W2Mo2S7Se (#156), vanadium incorporated on the Mo sublattice (next to 3 S and 3 Se), dopant: V, 25%; PBE+D3(BJ) (remark: doubtful: the moment doesn't fit the electron count, so bands are partly filled on this k-mesh); theoretical gap between filled and empty levels 0.000 eV
NaBiSn2O6 (#146), Ga incorporated on the Sn sublattice (site 2 of 2), 1/6 substitution; GGA-PBEsol; substitution energy 1.07 eV
TiNbO4 (#119); r²SCAN+rVV10; theoretical band gap 0.00 eV
Ge4Si (C2/m), (001) surface, 5.5 Å film, hydrogen-capped; GGA-PBE; ionization energy 5.18 eV